Y2Fe3Al (R-3m) was studied in DFT (r2SCAN), where its modulus of rigidity (G) equals 56 GPa and its Young's modulus E equals 137 GPa.